DFT results

MACE-MPA-0 (machine-learned potential) predicts that the (10-11) surface of PdNi4 in R-3m (4.5 Å film) has a surface energy γ of 1.95 J/m^2.
PBEsol predicts that the (110) surface of FeAl in Pm-3m (8.2 Å film) has a near-Fermi-level density of states (DOS, window half-width ≈ 0.2 eV) of 0.996 states/eV per atom, a spin polarization near the Fermi level of -58.41 % and a largest local magnetic moment (spin contribution) of 2.088 μB.
r²SCAN gives a (110)-oriented cubic MoRuSi surface in No. 216 (slab thickness = 4.1 Å) a near-Fermi-level density of states (DOS, window half-width ≈ 0.2 eV) of 0.717 states/eV per atom.
LDA predicts that a two-dimensional (2D) nanosheet of 4H-SnS₂ in No. 186 (4-layer slab) has an electron effective mass of 0.33 m0.
PBE predicts that the neutral selenium vacancy in trigonal Pb₂CdS₂Se in No. 164 (24 atoms per supercell) has a computed largest gap near E_F of 0.421 eV and a computed energy separation between the highest filled and lowest empty states of 0.421 eV.
PBE predicts that a (100)-oriented orthorhombic Nb₃V surface in No. 51 (slab thickness = 9.6 Å) has a near-Fermi-level density of states (DOS, window half-width ≈ 0.2 eV) of 1.072 states/eV per atom.
r2SCAN+D3(BJ) predicts that an antimony substitutional on tin (site 3 of 4) in monoclinic Sn₂SSe₃ in No. 10 (doped with 12.5% antimony) (remark: doubtful: the moment doesn't fit the electron count, so bands are partly filled on this k-mesh) has a total spin moment m_s of the cell of 0.562 μB and a largest local magnetic moment (spin contribution) of 0.083 μB.
PBE predicts that a nitrogen substitutional on carbon (site 3 of 5) in rhombohedral SnSi₄C₅ in No. 160 (doped with 6.67% nitrogen) (remark: doubtful) has a total spin moment m_s of the cell of 0.250 μB and a largest local magnetic moment (spin contribution) of 0.016 μB.
PBE gives monoclinic InGa₂Al₃N₆ in No. 8 an a-axis length of 11.86 Å, a lattice parameter b of 3.224 Å and a lattice constant c of 7.695 Å.
PET-MAD-S 1.6 (machine-learned potential) gives orthorhombic AuCuCd₂Pb₂ in No. 22 an average volume per atom of 22.3 Å³/atom.
PBEsol gives a film, in (0001) orientation, of TaSi₂ (t ≈ 11 Å, outermost Ta atoms replaced with Mo) a work function φ of 4.50 eV.
PBEsol gives MgScPtSi in P63mc an a-axis length of 4.306 Å, a lattice constant c of 8.622 Å, a crystal density of 7.015 g/cm³, a mean nearest-neighbor separation of 2.653 Å and a minimum distance between any two atoms of 2.486 Å.
PBE+D3(BJ) gives the (110) surface of Si2N2O in Cmc21 (9.4 Å film) a computed minimum direct energy gap of 3.842 eV.
PBE+U predicts that cubic Na₃CoF₆ in No. 225 has a net magnetic moment μ of 0.40 Bohr magnetons per atom.
LDA predicts that a sheet of rhombohedral BiI3 in R-3 (3 layers) has a cleaving energy of 0.14 J/m^2.
PBE predicts that CoPtNi in Imm2 has a formation enthalpy of -0.08 eV/atom.
r²SCAN predicts that a (100)-oriented tetragonal MnGaGe surface in No. 129 (slab thickness = 3.9 Å) has a work function φ of 4.37 eV.
WC gives a (100)-oriented orthorhombic PtAuSn₈ surface in No. 21 (slab thickness = 6.4 Å) (remark: doubtful: the cells may differ in a second way, such as a distortion that only some of them made, so their differences needn't come from the stated change) a near-Fermi-level density of states (DOS, window half-width ≈ 0.2 eV) of 0.339 states/eV per atom.
PBEsol gives a (112̄0)-oriented trigonal TiNbCN surface in No. 156 (slab thickness = 8.9 Å) a mean nearest-neighbor separation of 2.072 Å, a separation of the film's two opposite outermost atomic planes of 7.258 Å and a minimum distance between any two atoms of 1.926 Å.
HSEsol predicts that rhombohedral Sc₃AlO₆ in No. 146 has a computed largest gap near E_F of 6.247 eV and a computed energy separation between the highest filled and lowest empty states of 6.247 eV.
AM05 gives monoclinic Ta₂WMo₂ in No. 12 a near-Fermi-level density of states (DOS, window half-width ≈ 0.2 eV) of 0.494 states/eV per atom.
PBE predicts that a selenium substitutional on phosphorus (next to 6 Mn and 3 Ni) in hexagonal MnNiP in No. 189 (1/9 substitution) has an a-axis length of 5.904 Å, a lattice constant c of 3.483 Å, a mean dopant–neighbour distance over the 9 closest atoms of 2.505 Å and a change in cell volume per atom of 2.306 %.
PBE gives the neutral silicon vacancy (site 2 of 2) in tetragonal HfZrSi₂O₈ in No. 119 (36 atoms per supercell) a total spin moment m_s of the cell of 4 μB and a largest local magnetic moment (spin contribution) of 0.699 μB.
r2SCAN0+D4 gives a (112̄0)-oriented rhombohedral InGa₂Al₂Sb₅ surface in No. 160 (slab thickness = 6.6 Å) (remark: doubtful: the step to a band edge, which was taken from another method's bands, may not hold here) an ionization potential (IP) of 5.49 eV.